Within DFT (LDA), the (1 0 0) facet of BeTl₂SiTe₄ (I4̄2m) (12.5 Å thick) is found to have a valence band maximum below the vacuum level of 5.4 eV.

Within DFT-r2SCAN, a slab cut parallel to the (112̄0) plane of CdInSbSe (thickness ≈ 9 Å, indices referred to the ordered cell, As substituted for the outermost Sb) is found to have a valence band maximum below the vacuum level of 5.4 eV.

Within DFT-r2SCAN, the (1 1 0) facet of full-Heusler Sr₂AuBi (5.6 Å thick) is found to have a valence band maximum below the vacuum level of 3.2 eV.

The (110) surface of CsVCl6 (F-43m) (7.1 Å film) was studied in DFT-PBEsol, where its valence band maximum below the vacuum level equals 7.1 eV.

The (112̄0) facet of LaAuZnAs₂ (P3m1) (6.5 Å thick) was studied in DFT-PBEsol, where its valence band maximum below the vacuum level equals 4.0 eV.

The (0 0 1) facet of BaAgI₃ (C2/m) (20.3 Å thick) was studied in rMS-RPBEl, where its valence band maximum below the vacuum level equals 5.2 eV.

The (11-20) surface of SrSn2As2 (R-3m) (8.4 Å film) was studied in MGGAC, where its valence band maximum below the vacuum level equals 4.3 eV.

Within LAK, the (1 1 0) facet of MgHN (Ama2) (8.8 Å thick) is found to have a valence band maximum below the vacuum level of 4.9 eV.

The (110) surface of RbKCl2 (Fm-3m) (5.4 Å film) was studied in DFT-r2SCAN, where its valence band maximum below the vacuum level equals 5.8 eV.

The (11-20) surface of Sr2AuN (R-3m) (5.7 Å film) was studied in HISS, where its valence band maximum below the vacuum level equals 3.0 eV.

The (1 0 0) facet of FrNa₂SbS₄ (I4̄2m) (7.3 Å thick) was studied in HISS, where its valence band maximum below the vacuum level equals 6.8 eV.

A sheet of PtTeSe4 (P-1) (3 layers) was studied in r²SCAN+D3(BJ), where its valence band maximum below the vacuum level equals 5.1 eV.

The (1 0 0) facet of Cu₂GeSe₃ (Cmc2₁) (11.7 Å thick) was studied in DFT-r2SCAN, where its valence band maximum below the vacuum level equals 4.8 eV.

The (112̄0) facet of HNiOCl (P6₃mc) (8.3 Å thick) was studied in DFT-r2SCAN, where its valence band maximum below the vacuum level equals 6.7 eV.

Within r²SCAN+SOC, the (0 1 0) facet of Ga₃NAsSb (Cm) (5.7 Å thick) is found to have a valence band maximum below the vacuum level of 5.2 eV.

A (10-11) film of SiO2 (about 14 Å thick, with S for the outermost O) was studied in DFT-r2SCAN, where its valence band maximum below the vacuum level equals 6.7 eV.

Within PBEsol+D3(BJ), a sheet of Ag2TeI6 (P-31m) (4 layers) is found to have a valence band maximum below the vacuum level of 5.7 eV.

A (001) film of Ni2PtF8 (about 8 Å thick (on the ordered crystal's own axes)) was studied in AM05 (remark: not the ground state), where its valence band maximum below the vacuum level equals 6.6 eV.

Within DFT-r2SCAN, the (010) surface of In2B2As3Sb (Cm) (3.7 Å film) is found to have a valence band maximum below the vacuum level of 5.1 eV.

The (1 0 0) facet of Sr₂MgRhO₆ (I4/m) (5.5 Å thick) was studied in DFT-PBEsol (remark: not the ground state), where its valence band maximum below the vacuum level equals 5.7 eV.

I_Cl in a sheet of ScOCl (substitution level 1/8) was studied in HISS (remark: doubtful), where its valence band maximum below the vacuum level equals 8.2 eV.

Within HISS, the (1 0 0) facet of CsBi₂F₇ (Cmmm) (3.6 Å thick) is found to have a valence band maximum below the vacuum level of 8.1 eV.

A 2D sheet of Ge₂AlTaO₆ was studied in rSCAN, where its valence band maximum below the vacuum level equals 6.2 eV.

A 2D sheet of Hf₂ZrS₄Se₂ (C2) (3 ML) was studied in HSEsol, where its valence band maximum below the vacuum level equals 6.7 eV.